First-principles data

r2SCAN+rVV10 with HSE06 band edges run on ordered Mg0.5Cd0.5Te in R3m, #160, indium at the cadmium position, Δμ at the growth limit of lowest defect ΔHf finished: energy of formation for net charge +1 with the electron chemical potential at the VBM = -0.98 eV, energy of formation for net charge -1 with the electron chemical potential at the VBM = 2.91 eV